Computed values

PW91 run on PbSi2Ge3 [C222] finished: electronic DOS in a window of about ±0.4 eV centered on the Fermi energy = 0.084 states/eV per atom
LDA run on PbGe2WO8 [Cmm2] finished: electronic DOS in a window of about ±0.4 eV centered on the Fermi energy = 0.221 states/eV per atom
LDA run on Ni5Pt4Fe3 [Pmmm], +1.2% uniaxial strain parallel to [001] finished: electronic DOS in a window of about ±0.4 eV centered on the Fermi energy = 1.001 states/eV per atom, spin polarization near E_F = -47.78 %, largest on-site spin moment = 2.935 μB
PBEsol run on In7Cu2Ag2Au [P2], P = 6 GPa finished: electronic DOS in a window of about ±0.4 eV centered on the Fermi energy = 0.342 states/eV per atom
PBEsol run on Al9CuAg2 [P4/mmm] finished: electronic DOS in a window of about ±0.4 eV centered on the Fermi energy = 0.364 states/eV per atom
PBE run on CoSi [Pnma] finished: electronic DOS in a window of about ±0.4 eV centered on the Fermi energy = 0.495 states/eV per atom, spin polarization near E_F = -13.25 %, largest on-site spin moment = 0.299 μB
r²SCAN+rVV10 run on NiIrMn2 [C2/m] finished: electronic DOS in a window of about ±0.4 eV centered on the Fermi energy = 0.778 states/eV per atom, largest on-site spin moment = 3.282 μB
rev-vdW-DF2 run on ReMo2WS8 [Pmm2] finished: electronic DOS in a window of about ±0.4 eV centered on the Fermi energy = 0.239 states/eV per atom